KSrCaBiO5 (space group Imm2)
functional: HSE06
mean Ca–neighbor distance (7 nearest neighbors): 2.534 Å